Computed values

SrIrCuZn [R3m, no. 160] | optB88-vdW | volume: 21.6 Å³ per atom
Na2ZnO2 [I4/mmm, no. 139] | HSE06 | calculated smallest direct gap: 3.340 eV
V6MoRh [Cmmm, no. 65] | LDA | volume: 12.9 Å³ per atom
HfRu3B [Pm-3m, no. 221] | MACE-MPA-0 (machine-learned potential) (remark: without LO-TO splitting) | highest zone-center phonon frequency: 578 cm⁻¹